First-principles data

[r2SCAN on HSE06 geometries] zincite (OZn), Te_O center, charge +1, spin 1/2, about C1 symmetry, nucleus: Te with 4 Zn at 2.51 to 2.64 Å, part of the defect and with the most spin (remark: the isotropic part lacks core polarization; in a test radical the isotropic part was over 25% off the all-electron value): isotropic hyperfine constant a_iso of tellurium-125 = 425 MHz, anisotropic ¹²⁵Te hyperfine constant b (A∥ = a + 2b) = -670 MHz
[r2SCAN+rVV10] lone titanium (Ti) atom on free-standing pristine monolayer 1H-WSe2, lattice stretched 2% in both in-plane directions, at its most stable site (remark: at its deepest site the atom has taken the place of one W, which it pushed off): normal distance to the central plane of the 2D layer = 0.00 Å, q_Bader(Ti) = 1.41 e, Hirshfeld-partitioned spin magnetization on Ti = 0.00 μB, spin moment of the whole cell (N↑ − N↓) = 0.0 μB, shortest Ti-Se distance = 2.41 Å, shortest Ti-W distance = 2.44 Å
[DFT (r2SCAN)] P-4m2 GaAlAs2 with 3.4×10²⁰ Si atoms/cm³ occupying 1.56% of the As positions, ordered alloy supercell, periodic charge-neutral doping, pristine r2SCAN lattice constants, SOC not included (remark: not checked against measurements): free-hole density normalized to the dopant density (p/N_dop) = 1
[HSE06 ΔSCF] amorphous HfO2 on amorphous SiO2, O atom (bonded to 1 Si at 1.62 Å and 1 Hf at 1.98 Å with an angle of 130°; 2.4 Å from the defect's centre; 1.5 Å into the amorphous SiO2 from the interface) at interstitial H (charge -1; 1.5 Å into the amorphous SiO2 from the interface) in a stack (remark: atoms' shifts narrowly missed their lab check; one small model of the interface; includes this model's interface dipole): O 1s CLS vs. mean BE inside defect-free a-HfO2 = -0.36 eV
[DFT (r2SCAN)] argutite (GeO2), Pt_Ge center: nearest-neighbor Pt-O distance (charge state +1) = 1.93 Å, off-center displacement of Pt (charge state +1) = 0.00 Å, nearest-neighbor Pt-O distance (charge state 0) = 1.97 Å, off-center displacement of Pt (charge state 0) = 0.01 Å
[r2SCAN+rVV10] alpha-cristobalite SiO2 (101) surface carrying 4.9 × 10¹⁴ single silanols/cm², band of the Hf-O stretch of OH bonded to Hf (mixed with the bend of OH bonded to Hf; one mode per cell) at the reacting site after the step Hf-O-H* + SiMe3(NMe2) → Hf-O-SiMe3* + HNMe2 (earlier: HfCl4 binds at O-H and loses Cl as HCl, then H2O replaces the grafted group's Cl with OH, releasing HCl (three times)), cell covering 1.6 square nanometres (remark: the product may have lower forms): mean length of the bonds involved in the stretch = 1.984 Å, Cartesian spring constant between the bonded atoms along the internuclear axis = 18.0 eV/Å², band composition (share of the assigned motion) = 68 %
[ωB97M-V/SMD//B3LYP-D4] cleavage of the Si–O bond in the Hf silicate model cluster SiF3-OHf(OH)3 by aqueous HF, explicit solvation by 3 further H2O, 1 mol dm⁻³ etchant, by an associative mechanism (remark: this method missed its lab check; includes the metal's uptake of water; the metal may hold too few waters; forms with a further bridge, which can be much lower, were left out): electronic energy of INT3 (adduct) relative to the separated reactants = -143.9 kJ/mol, E_el(TS4, H transfer) − E_el(separated reactants) = -136.5 kJ/mol, ΔE_el for separated reactants → Int4 (adduct) = -137.8 kJ/mol, electronic energy of the fifth saddle point (breaking of the silicon–oxygen bond) measured from the separated-reactant limit = -114.0 kJ/mol, electronic energy of the product complex relative to the isolated reactants = -133.2 kJ/mol
[harmonic transition-state theory on rev-vdW-DF2] H2O* → OH* + H* on Mo(321) precovered with 2.7 CH2CHCH2/nm², 1.11 nm² of surface per periodic cell (remark: this method missed its lab check on clean surfaces' barriers; the layer rearranges into a higher form than its reference, and a lower one may exist): log₁₀ of the forward rate constant k_f (s⁻¹) at 200 °C = 11.9, log₁₀ of the forward rate constant k_f (s⁻¹) at 300 °C = 12.0, log₁₀ of the forward rate constant k_f (s⁻¹) at 400 °C = 12.0
[rev-vdW-DF2//r2SCAN+rVV10] fluorinated monoclinic HfO2(-111), with 18.3 F per nm², ligand transfer F* + CH3COOH → CH3COO* + HF, which hands CH3COO to a top Hf atom (originally bonded to 5 F and 3 O), 1.31 nm² cell (remark: not checked against measurements; other bonds change too; the starting site has a lower form; the surface is metastable, as it has a lower form): reaction energy to the adsorbed products, referenced to the separated reactants, excluding desorption = -0.35 eV
[r2SCAN+rVV10] hydroxylated alpha-Al2O3 (0001) carrying 15.3 × 10¹⁴ bridging OH/cm², band of the O-H stretch of hydrogen-bonded OH bonded to two Al (the higher in wavenumber of 2 such; one mode per cell) at the reacting site before the step O-H* + O-Hf(OH)3* → (O)2Hf(OH)2* + H2O (earlier: HfCl4 binds at O-H and loses Cl as HCl, then H2O replaces the grafted group's Cl with OH, releasing HCl (three times)), cell covering 1.4 square nanometres (remark: not checked against measurements): out-of-plane IR intensity per cell = 99 km/mol
[RPBE//rev-vdW-DF2] the reaction Al(CH3CH(CH2)CH3)3* + RuF5* → Al(CH3CH(CH2)CH3)3F* + RuF4* on Al/Ru-terminated RuAl(110) (remark: this method puts whole depositions too far uphill): energy of reaction with all species adsorbed separately = -0.90 eV
[r2SCAN+rVV10] amorphous Si2N2O surface bearing 1.7 NH2, 3.4 OH and 3.4 NH nm⁻², O atom (bonded to N of the surface; accepting an H bond from O) of reacted O3 (split into O2 (on Si) and H2NO (with NH2 from the slab, with no bond to the surface)), surface coverage 0.85 nm⁻² (remark: one small patch, and a learned potential made the glass; the surface is metastable, as it has a lower form; other products may be lower): r(O_ads–N_surf) = 1.25 Å, H···acceptor distance of the hydrogen bond accepted from O = 1.92 Å, z coordinate relative to the highest non-hydrogen atom of the slab without adsorbate = 0.8 Å